First-principles data

| Formula | System | Functional | Remark | ML thickness (top atom of uncoated substrate to top atom of film, leaving out H) [angstrom] |
|---|---|---|---|---|
| (110) face of bare molybdenum | ordered monolayer of the phosphonic acid C12H27O3P (R-PO(OH)2 → RPO3* + H2, R = dodecyl), 3.58 molecules per nm², 1 per cell | rev-vdW-DF2 | this kind of calculation missed its lab check | 12.8 |
| (100) face of bare copper | ordered monolayer of the thiol C8H18S (R-SH → RS* + ½ H2, R = octyl), 5.26 molecules per nm², 2 per cell | rev-vdW-DF2 | this kind of calculation missed its lab check; without the metal adatoms that real thiolates bind | 10.7 |